First-principles data

monoclinic C20H12I2N4O4 in Cc; PBEsol0; computed band gap 2.72 eV
cubic silver hexachlororhenate(IV) (Ag2ReCl6) in Fm-3m; evGW@r²SCAN; computed band gap 2.45 eV
tetragonal ordered Sn0.2Si0.8 in I-4m2, under biaxial strain of +2% in the (001) plane; r2SCAN meta-GGA; computed band gap 0.32 eV
BaCu2S2 in I4/mmm, +3.6% shear strain between [001] and [100]; PBE0; computed band gap 1.54 eV [experiment: unstrained BaCu2S2 (phase not stated): band gap = 2.3 eV]